Computed values

Calculations on the reaction Hf(NMe2)4 → HfC8H24N4(H)* (in which the surface's O-H bond parts, with what it took from the surface in brackets; Hf(NMe2)4 = tetrakis(dimethylamido)hafnium) at a full inhibitor layer of 1-hexyne (bound by BuCCH + OH* → C6H9* + H2O; 5.0 per nm²) on amorphous HfO2 with 6.7 OH per nm² (1.19 nm² cell) with optB88-vdW//r2SCAN+rVV10 (remark: not checked against measurements; a product has no bond to the surface, and might desorb; one patch of a glass that a learned potential made; the inhibitors move aside, over an unknown barrier) yield a reaction energy before product desorption, relative to the separated reactants of 1.57 eV.